DFT results

rhombohedral Ba<sub>2</sub>LaSbO<sub>6</sub> in R-3, No. 148, F-for-O substitution, on 1 of 24 sublattice sites
functional: PBE
remark: doubtful
total spin magnetic moment of the cell: 0.111 μ_B
highest spin magnetic moment among all atomic sites: 0.014 μ_B

MoAs, (001) film, about 10 Å thick, with Ta for the outermost Mo
functional: PBE
electronic DOS in a window of about ±0.2 eV centered on the Fermi energy: 0.791 states/eV per atom

(110)-oriented D03-ordered triiron aluminide surface, 8.0 Å thin film
functional: MACE-MPA-0 (machine-learned potential)
surface formation energy: 2.10 J/m²

(010)-oriented monoclinic SrCaZn<sub>4</sub>P<sub>4</sub> surface in C2/m, No. 12, 8.0 Å thin film
functional: HSE06@PBE
calculated electronic band gap: 2.04 eV

(010)-oriented monoclinic Al<sub>3</sub>InP<sub>2</sub>Sb<sub>2</sub> surface in Cm, No. 8, 8.4 Å thin film
functional: PBE
E<sub>vac</sub> − E<sub>VBM</sub>: 5.18 eV

CsMgCl<sub>3</sub> (cesium magnesium chloride), (11-20)-oriented film, ~7 Å thick, indexed on the ordered crystal's axes, outermost Cl replaced by I
functional: PBE0@PBE
electron affinity χ: 1.92 eV

PbSi4C5 in R3m
functional: PBEsol
volume per atom: 11.7 Å^3/atom

tetragonal YPtZn in I4mm, No. 107
functional: revPBE
electronic DOS in a window of about ±0.2 eV centered on the Fermi energy: 0.441 states/eV per atom
average Fermi velocity: 5.231 10⁵ m/s